Calculated properties

[DFT-r2SCAN] Y3Zn9Al2 (space group Immm): per-atom electron population of the occupied Y(4d) states = 2.7, centroid of the occupied Y 4d PDOS (EF = 0) = -2.08 eV, per-atom electron population of the occupied Zn(3d) states = 9.9, centroid of the occupied Zn 3d PDOS (EF = 0) = -7.49 eV, per-atom electron population of the occupied Al(3p) states = 3.2, centroid of the occupied Al 3p PDOS (EF = 0) = -3.09 eV